Computed values

AgAl(100) in P4/mmm, tetragonal, 12.8 Å thick film by DFT (LDA) => DOS within ~0.2 eV of EF 0.335 states/eV per atom
Nb₇ReRh₈ in C2/m, monoclinic, well-separated dopants by r²SCAN+SOC => DOS within ~0.4 eV of EF 0.727 states/eV per atom